Calculated properties

Crystal	System	Theory	Remark	Result
H/Si(100)-(2×1) at 1 ML coverage (one H on each dimerized Si)	band of the antisymmetric N-C stretch of CH2 bonded to C and N (mixed with the rock of CH3 bonded to C; rock of CH2 bonded to C and N; 6 modes per cell) at the reacting site after the step Si-H* + Hf(NEt2)4 → Si-Hf(NEt2)3* + HNEt2, A_cell = 1.2 nm²	DFT (PBEsol)	not checked against measurements; the product may have lower forms	infrared band strength per cell for out-of-plane polarisation 34 km/mol
amorphous SiO2 with 4.1 OH per nm²	band of the O-H stretch of OH bonded to Si (one mode per cell) at the reacting site after the step O-H* + O-HfI3* → (O)2HfI2* + HI (earlier: HfI4 binds at O-H and loses I as HI), 1.5 nm² cell	DFT (PBEsol)	not checked against measurements; one small patch, and a learned potential made the glass; the product may have lower forms	infrared band strength per cell for out-of-plane polarisation 27 km/mol
bare Mo(110)	band of the scissor of CH2 bonded to C and Zn (one mode per cell) at the reacting site after the step ZnEt2 → ZnEt* + Et*, 1.1 nm² cell	r2SCAN+rVV10	not checked against measurements; the product may have lower forms	infrared band strength per cell for out-of-plane polarisation 0.7 km/mol
β-Si3N4(0001) covered with NH2 (6.0 nm⁻²) and NH (6.0 nm⁻²)	band of the antisymmetric C-H stretch of CH3 bonded to C (2 modes per cell) at the reacting site after the step N-Hf(NH2)(NEtMe)2* + NH3 → N-Hf(NH2)2(NEtMe)* + HNEtMe (earlier: Hf(NEtMe)4 binds at N-H and loses NEtMe as HNEtMe, then NH3 replaces the grafted group's NEtMe with NH2, releasing HNEtMe), A_cell = 1.5 nm²	DFT (PBEsol)	not checked against measurements; the product may have lower forms	infrared band strength per cell for out-of-plane polarisation 6.7 km/mol
Ge(100)-(2×1), with one SH and one H on each dimer, and every SH on the same side of the row	band of the Ge-S stretch of SH bonded to Ge (one mode per cell) at the reacting site after the step S-H* + MoO2Cl2 → S-MoO2Cl* + HCl, 1.3 nm² cell	r2SCAN+rVV10	not checked against measurements; the product may have lower forms	infrared band strength per cell for out-of-plane polarisation 4.3 km/mol
hydroxylated monoclinic HfO2(-111), with 2.3 terminal OH and 2.3 bridging OH per nm²	band of the bend of OH bonded to two Hf (the highest in wavenumber of 4 such; one mode per cell) at the reacting site after the step O-H* + O-Hf(OH)3* → (O)2Hf(OH)2* + H2O (earlier: HfCl4 binds at O-H and loses Cl as HCl, then H2O replaces the grafted group's Cl with OH, releasing HCl (three times)), 1.3 nm² cell	rev-vdW-DF2	not checked against measurements; the product may have lower forms	infrared band strength per cell for out-of-plane polarisation 1.0 km/mol
uncovered hexagonal La2O3(0001)	band of the Mo-Cl stretch of Cl bonded to Mo (mixed with the La-O stretch of O bonded to La and Mo; one mode per cell) at the reacting site after the step MoO2Cl2 → MoO2Cl* + Cl*, A_cell = 1.2 nm²	DFT (PBEsol)	not checked against measurements; the product may have lower forms; rough, from few k-points	absolute IR intensity A per cell (E ∥ surface, both directions summed) 0.0 km/mol
hydroxylated α-Al2O3(0001), with 15.3 bridging OH per nm²	band of the skeletal bend at C bonded to three C and Ru (mixed with the C-C stretch of CH2 bonded to two C; rock of CH3 bonded to C; the higher in wavenumber of 2 such; one mode per cell) at the reacting site after the step O-H* + Ru(EtCp)2 → O-Ru(EtCp)* + EtCpH, 1.4 nm² cell	DFT (PBEsol)	not checked against measurements; the product may have lower forms; rough, from few k-points	absolute IR intensity A per cell (E ∥ surface, both directions summed) 3.2 km/mol
clean (0001) surface of ruthenium	band of the antisymmetric N-C stretch of CH3 bonded to N (mixed with the rock of CH3 bonded to N; one mode per cell) at the reacting site before the step NMe2* + H* → HNMe2 (earlier: HNMe2 dissociates at a bond to H), A_cell = 1.0 nm²	DFT (PBEsol)	not checked against measurements	infrared band strength per cell for out-of-plane polarisation 0.1 km/mol
amorphous InGaZnO4 with 6.9 OH/nm²	band of the Ga-O stretch of OH bonded to Ga (the lower in wavenumber of 2 such; one mode per cell) at the reacting site before the step O-H* + SiMe3(NMe2) → O-SiMe3* + HNMe2, A_cell = 1.2 nm²	r2SCAN+rVV10	not checked against measurements; one small patch, and a learned potential made the glass	infrared band strength per cell for out-of-plane polarisation 22 km/mol
clean (111) surface of copper	band of the bend of CH bonded to two C and Cu (mixed with the bend of CH bonded to two C; the 2nd highest in wavenumber of 8 such; one mode per cell) at the reacting site after the step RuCp2 → Ru(C5H5)* + C5H5*, A_cell = 0.9 nm²	DFT (PBEsol)	not checked against measurements; the product may have lower forms	infrared band strength per cell for out-of-plane polarisation 0.0 km/mol
amorphous Ta2O5 with 4.7 OH per nm²	band of the bend of OH bonded to Ta (the 3rd highest in wavenumber of 3 such; one mode per cell), 1.3 nm² cell	DFT (PBEsol)	not checked against measurements; one small patch, and a learned potential made the glass; less sure, as it couples to atoms that were held	infrared band strength per cell for out-of-plane polarisation 93 km/mol
clean GaN(10-10)	band of the symmetric C-H stretch of CH3 bonded to N (8 modes per cell) at the reacting site after the step Hf(NMe2)4 → Hf(NMe2)3* + NMe2*, A_cell = 1.0 nm²	r2SCAN+rVV10	not checked against measurements; the product may have lower forms	infrared band strength per cell for out-of-plane polarisation 140 km/mol
AlN(10-10) surface with each top-layer Al capped by one NH2 and each top-layer N by one H	band of the bend of NH bonded to Al and Hf (mixed with the bend of NH bonded to three Al; the higher in wavenumber of 2 such; one mode per cell) at the reacting site before the step N-H* + N-Hf(NH2)3* → (N)2Hf(NH2)2* + NH3 (earlier: HfCl4 binds at N-H and loses Cl as HCl, then NH3 replaces the grafted group's Cl with NH2, releasing HCl (three times)), A_cell = 0.9 nm²	DFT (PBEsol)	not checked against measurements; another conformer than in r2SCAN+rVV10	infrared band strength per cell for out-of-plane polarisation 41 km/mol